First-principles data

BiSbTe3 [R3m] | HSEsol | calculated smallest direct gap: 0.277 eV